{"formula": "HfTiGe4", "sg": "C2/m", "case": "Ta substituting for Ti, 1 in 6", "xc": "rev-vdW-DF2", "remark": "doubtful: it includes the strain energy of another functional's geometry", "substitutional energy [eV]": 0.41}
{"formula": "LaLi2Te4Y", "sg": "P2/m", "xc": "DFT-HSE06", "calculated largest spacing between adjacent energy levels near the Fermi level [eV]": 1.652, "calculated ε(lowest unoccupied) − ε(highest occupied) [eV]": 1.652}
{"formula": "BeTe2Zn", "case": "film, in (010) orientation,, approximately 8 Å in thickness, {11-20}-oriented with respect to the parent hexagonal axes", "xc": "mBEEF", "electron affinity [eV]": 3.18}
{"formula": "Al2Ga6P2Sb5Si", "sg": "P1", "case": "near configuration", "xc": "DFT-HSE06", "remark": "doubtful: it includes the strain energy of another functional's geometry", "energy of the pair relative to the two isolated defects [eV]": 0.122}
{"formula": "Al2Sc2Zn", "sg": "P4/mbm", "xc": "DFT-PBEsol", "remark": "doubtful", "mean density of states in a window of roughly ±0.2 eV centred on E_F [states/eV per atom]": 0.400}
{"formula": "CuHfZn", "sg": "P31m", "xc": "SCAN+rVV10", "mean density of states in a window of roughly ±0.4 eV centred on E_F [states/eV per atom]": 0.560}
{"formula": "IrPTe (100) surface", "sg": "Pmn21", "case": "9.6-Å-thick slab", "xc": "r²SCAN+rVV10", "work function Φ [eV]": 4.95}
{"formula": "Au3Bi2In2 (001) surface", "sg": "C2/m", "case": "5.7-Å-thick slab", "xc": "SG4", "mean density of states in a window of roughly ±0.2 eV centred on E_F [states/eV per atom]": 0.350}
{"formula": "RhSbSe4", "sg": "C2/m", "xc": "rVV10", "mean atomic volume [Å3/atom]": 24.5}
{"formula": "Al6FeZn2", "sg": "P31m", "case": "Mg_{Zn}, on 1 of 12 sublattice sites", "xc": "SevenNet-l3i5 (machine-learned potential)", "substitutional energy [eV]": 0.57}
{"formula": "Br3KSr", "sg": "Cmcm", "xc": "DFT-PBEsol", "lowest zone-centre optic mode frequency (negative when imaginary) [cm-1]": 27.14}
{"formula": "α-PbO2", "sg": "Pbcn", "case": "C substituting for Pb, 1 in 8", "xc": "DFT-HSE06", "calculated ε(lowest unoccupied) − ε(highest occupied) [eV]": 0.646}
{"formula": "GaMg3Pd12", "sg": "P4/mmm", "case": "Cu_{Pd} (site 4 of 5), on 1 of 24 sublattice sites", "xc": "DFT-r2SCAN", "mean density of states in a window of roughly ±0.4 eV centred on E_F [states/eV per atom]": 0.741}
{"formula": "NbW3Se7Te", "sg": "P3m1", "case": "Sb substituting for W (site 1 of 3), 1 in 9", "xc": "rVV10", "mean density of states in a window of roughly ±0.4 eV centred on E_F [states/eV per atom]": 0.366}
{"formula": "Br6Cs2HgSn (10-10) surface", "sg": "R-3", "case": "9.2-Å-thick slab", "xc": "DFT (LDA)", "remark": "doubtful: the cells may differ in a second way, such as a distortion that only some of them made, so their differences needn't come from the stated change", "VBM depth below vacuum [eV]": 6.25}
{"formula": "CaNi4Al8", "sg": "C2/m", "case": "neutral H interstitial, 26-atom cell, from the pure elements", "xc": "DFT (LDA)", "remark": "doubtful: it includes the strain energy of another functional's geometry", "defect formation energy [eV]": -0.09}
{"formula": "CNbSnTi", "sg": "P-3m1", "case": "neutral Nb_{Ti}, cell size N_atoms = 32", "xc": "HSE12s", "mean density of states in a window of roughly ±0.4 eV centred on E_F [states/eV per atom]": 0.421}
{"formula": "SSb2SeTe", "case": "ultrathin sheet", "xc": "DFT (LDA)", "calculated largest spacing between adjacent energy levels near the Fermi level [eV]": 0.374, "calculated ε(lowest unoccupied) − ε(highest occupied) [eV]": 0.374}
{"formula": "Au3BiMg2 (110) surface", "sg": "P4/mmm", "case": "7.1-Å-thick slab", "xc": "PET-OMat-S (machine-learned potential)", "surface formation energy [J/m^2]": 0.59}
{"formula": "KO (110) surface", "sg": "Cmce", "case": "9.6-Å-thick slab", "xc": "r²SCAN+D3(BJ)-ATM", "electron affinity [eV]": 0.53}
{"formula": "Ag2GeHgS2Te2 (110) surface", "sg": "Fmm2", "case": "12.0-Å-thick slab", "xc": "HSE12", "calculated minimum direct band gap [eV]": 2.129}
{"formula": "Hf6SnC", "sg": "R-3", "case": "(11-20) surface, 12.7 Å film", "xc": "DFT-r2SCAN", "mean density of states in a window of roughly ±0.2 eV centred on E_F [states/eV per atom]": 0.793}
{"formula": "CoNi2", "sg": "P-3m1", "case": "(0001) surface, 6.0 Å film", "xc": "DFT-PBEsol", "surface formation energy [J/m^2]": 2.19}
{"formula": "orthorhombic Ba2O4Si", "case": "Ge_{Si}, on 1 of 4 sublattice sites", "xc": "DD-RSH-CAM", "calculated largest spacing between adjacent energy levels near the Fermi level [eV]": 8.013, "calculated ε(lowest unoccupied) − ε(highest occupied) [eV]": 8.013}
{"formula": "Ge4SiSn7", "sg": "P3m1", "case": "neutral V_{Ge} (site 3 of 4), supercell size: 36 atoms, reference: pure elements", "xc": "DFT (LDA)", "defect formation energy [eV]": 1.80}
{"formula": "Al4MgO8Zn", "sg": "Amm2", "xc": "SevenNet-0+D3(BJ) (machine-learned potential)", "transverse wave speed c_T in a polycrystalline solid [km/s]": 4.608, "elastic-constant Debye temperature T_D [K]": 745.5}
{"formula": "WMo2Al", "sg": "Fm-3m", "case": "neutral Al vacancy, 32-atom cell, from the pure elements", "xc": "DFT-r2SCAN", "defect formation energy [eV]": 3.27}
{"formula": "Hf8Mo3WPb4", "sg": "I4/mmm", "xc": "DFT-r2SCAN", "mean density of states in a window of roughly ±0.4 eV centred on E_F [states/eV per atom]": 0.460, "mixing enthalpy with respect to P4/mmm Hf2MoPb and P4/mmm Hf2WPb [meV per atom]": -0.285}
{"formula": "BaLaMn2S5", "sg": "P4/mmm", "xc": "DFT-r2SCAN", "remark": "not the ground state", "unit-cell parameter a [Å]": 4.765, "c-axis length [Å]": 9.182}
{"formula": "Ba2CaO6Ru", "sg": "Fm-3m", "xc": "DFT-HSE06", "remark": "not the ground state", "mean atomic volume [Å3/atom]": 14.4}
{"formula": "Te4W3", "sg": "R-3", "xc": "DFT-r2SCAN", "unit-cell parameter a [Å]": 10.41, "c-axis length [Å]": 11.88, "crystal density [g/cm^3]": 9.485, "average nearest-neighbour interatomic distance [Å]": 2.721, "min. internuclear distance [Å]": 2.669}
{"formula": "orthorhombic YFeO3", "sg": "Pnma", "case": "(001) surface, 7.7 Å film", "xc": "DFT-HSE06", "remark": "doubtful: the run may have ended in a false, metastable or unconverged electronic or spin state", "electron affinity [eV]": 3.09}